{"compound": "PbMg2Se2Te", "space_group": "Immm", "method": "PET-OMAD-S (machine-learned potential)", "heat of formation [eV per atom]": -0.84}
{"compound": "AlGaN2", "space_group": "R-3m", "method": "LDA", "theoretical Eg (direct) [eV]": 2.772}
{"compound": "Pt3Cu4", "space_group": "R3m", "method": "PBEsol", "DOS within ~0.2 eV of EF [states/eV per atom]": 0.502}
{"compound": "Ta2Ir5Fe", "space_group": "Amm2", "method": "PET-OMat-S (machine-learned potential)", "Voigt–Reuss–Hill shear modulus [GPa]": 149.6, "Young's modulus E in the Hill approximation [GPa]": 385.0, "polycrystalline Poisson's ratio ν (Hill average)": 0.287, "aggregate compressional wave velocity VP [km/s]": 5.075, "shear sound speed (polycrystalline) [km/s]": 2.774, "θD^el [K]": 375.8}
{"compound": "LaLu5Ru4Ni2", "space_group": "I4/mmm", "method": "HSEsol", "DOS within ~0.4 eV of EF [states/eV per atom]": 0.354}
{"compound": "NaAlTe2", "space_group": "P-3m1", "method": "PBEsol", "K0 [GPa]": 38}
{"compound": "La2Si2O7", "space_group": "C2/m", "system": "at 10 GPa", "method": "evGW0@r2SCAN", "theoretical Eg (direct) [eV]": 7.436, "median energy of optical excitations [eV]": 13.60}
{"compound": "C12H24N2S2", "space_group": "P-1", "system": "at 1.5 GPa", "method": "r2SCAN+D3(BJ)", "length of lattice vector a [Å]": 4.366, "b [Å]": 5.883, "unit cell dimension c [Å]": 13.58, "D_calc [g/cm^3]": 1.362, "mean nearest-neighbour distance [Å]": 1.124, "minimum first-shell distance around S [Å]": 1.668}
{"compound": "TaWN2", "space_group": "P-3m1", "method": "PBEsol", "DOS within ~0.4 eV of EF [states/eV per atom]": 0.352}
{"compound": "Pb6S5Se", "space_group": "C2/m", "system": "+1.6% uniaxial strain along [100]", "method": "M06-SX", "theoretical band-gap energy [eV]": 0.79}
{"compound": "Pb3SrTa2O9", "space_group": "P-3m1", "system": "on the lattice of Ba3SrTa2O9", "method": "HSE06", "theoretical Eg (direct) [eV]": 3.794}
{"compound": "MnFe3Pd3Ni", "space_group": "Pmm2", "system": "at 2 GPa", "method": "r2SCAN", "volume per atom [Å3/atom]": 13.3}
{"compound": "Ag3SeH", "space_group": "Pm-3m", "method": "r2SCAN", "volume per atom [Å3/atom]": 15.7}
{"compound": "TiNbSe2Te2", "space_group": "P3m1", "system": "on the lattice of HfNbSe2Te2", "method": "HISS", "theoretical band-gap energy [eV]": 0.00}
{"compound": "hexagonal close-packed Ta", "method": "HSE06", "DOS within ~0.2 eV of EF [states/eV per atom]": 0.989, "average electron speed at the Fermi level [10⁵ m/s]": 6.240}
{"compound": "Ti2W2Co2NiPt", "space_group": "Cmmm", "system": "+1% biaxial strain in the (001) plane", "method": "LAK", "DOS within ~0.2 eV of EF [states/eV per atom]": 0.848}
{"compound": "InSbSSe2", "space_group": "P3m1", "method": "rev-vdW-DF2", "heat of formation [eV per atom]": -0.43}
{"compound": "Nb2Co2GeSi", "space_group": "Pmc2_1", "method": "MACE-MPA-0 (machine-learned potential)", "heat of formation [eV per atom]": -0.60}
{"compound": "Ti5Nb", "space_group": "Amm2", "method": "rSCAN", "remark": "doubtful: it includes the strain energy of another functional's geometry", "heat of formation [eV per atom]": 0.05}
{"compound": "CdGa2O4", "space_group": "P-42m", "method": "r2SCAN", "CBM effective mass [m_0]": 0.27}
{"compound": "MoAsF6", "space_group": "R-3", "method": "r2SCAN50", "absorption edge at α = 10 μm⁻¹ [eV]": 8.008, "R at 589 nm [%]": 4.712, "real part of the complex refractive index at 589 nm": 1.554, "imaginary part of the refractive index at 589 nm": 0.000, "real part of the complex refractive index at 193 nm": 1.682, "imaginary part of the refractive index at 193 nm": 0.000}
{"compound": "Gd2WO6", "space_group": "I-42m", "method": "CHGNet 0.3.0 (machine-learned potential)", "minimum optical phonon frequency ω_min at the Γ point (imaginary modes negative) [cm^-1]": 48.44}
{"compound": "FeRhPt4", "space_group": "Amm2", "method": "SCAN", "remark": "doubtful: it includes the strain energy of another functional's geometry", "heat of formation [eV per atom]": -0.17}
{"compound": "Ba3FeTa2O9", "space_group": "P-3m1", "system": "-1.5% biaxial strain in the (0001) plane", "method": "PBEsol+DMFT", "maximum long-time d-shell magnetic moment in the paramagnetic phase [Bohr magnetons]": 3.829, "largest unscreened (instantaneous) d-shell local moment [Bohr magnetons]": 3.856}